DFT results

## CaCuO2 (P4/mmm)
an independent-particle absorption spectrum (r2SCAN+U+rVV10) results
theoretical maximum solar cell efficiency for a film 30 nm thick: 7.5 %